DFT results

H interstitial defect in the vicinity of the monoclinic HfO$_2$(001)/a-SiO$_2$ interface, distance to interface 1 = 1.5 Å, in a-SiO$_2$, CN(O) = 1 at q = +1, CN(Si) = 1 at q = -1
functional: DFT-r2SCAN
remark: one site in one model; a metastable level in HSE06; the H stays a proton, with its electrons on the stack's own atoms; the same calculation in HSE06 missed its lab check
ε(+1/0) − E$_{VBM}$ (monoclinic HfO$_2$): 4.40 eV
ε(0/-1) − E$_{VBM}$ (monoclinic HfO$_2$): 2.18 eV